PBE0-D3(BJ) on r²SCAN+rVV10 geometries run on amorphous ZrSiO4 network, reaction Zr-O + H2O → Zr-OH + H-O of one molecule with one Zr-O bond, one typical site with d(Zr–O) = 2.23 Å, CN(attacked Zr) = 7 O, CN(leaving O) = 4 Zr, ∠Zr–O–Zr = 97°, 109° and 140° to this bond (remark: a learned potential made the glass) finished: computed band gap Eg at Γ of the pristine host (no molecule present) = 6.26 eV, computed Γ-point band gap of the supercell in the pre-reaction complex = 6.28 eV
r²SCAN+rVV10 run on amorphous Ta2O5, reaction Ta-O + H2O → Ta-OH + H-O of one molecule with one Ta-O bond, at one 1.92 Å bond picked for a low product, with the attacked Ta bonded to 6 O, and the leaving O to 2 Ta at an angle of 143° to the bond (remark: a learned potential made the glass; the attacked bond doesn't fully break) finished: computed supercell bandgap at the Γ point in the transition state = 3.73 eV, computed Γ–Γ gap of the periodic cell in the product configuration = 3.75 eV